Within r2SCAN meta-GGA, Sc8CTe3Se3 in R-3m is found to have a bulk elastic modulus of 64 GPa. Zr₄CaO₉ in No. 12 was studied in r2SCAN meta-GGA, where its bulk elastic modulus equals 154 GPa. yttrium chloride in No. 12 was studied in r2SCAN+rVV10, where its bulk elastic modulus equals 13 GPa. Within r2SCAN+U, NH₄NaMnP₂O₇·3H₂O in No. 9 is found to have a bulk elastic modulus of 47 GPa. Within r2SCAN meta-GGA, SrCaZnSi3 in Fmmm is found to have a bulk elastic modulus of 64 GPa. Within r2SCAN meta-GGA, SnZr₄C₂Sb in No. 187 is found to have a bulk elastic modulus of 139 GPa. Within r2SCAN meta-GGA, Au₂AgMg₄ in No. 166 is found to have a bulk elastic modulus of 72 GPa. Within r2SCAN+rVV10, GaAuTe₂ in No. 122 is found to have a bulk elastic modulus of 57 GPa.